Computed values

RhF<sub>6</sub> on the (111) surface of rhodium precovered with 15.9 zinc atoms per nm², simulation cell of 1.01 nm² in the surface plane; rev-vdW-DF2 (remark: it may split as it lands); shortest bond from adsorbate Rh to surface Zn 2.57 Å; shortest bond from adsorbate F to surface Zn 2.10 Å; longest Rh-F bond length within the adsorbate 2.20 Å